Calculated properties

Within DFT (PBEsol), the (001) surface of Ir (5.8-Å-thick slab) is found to have an electronic DOS in a window of about ±0.2 eV centered on the Fermi energy of 1.179 states/eV per atom.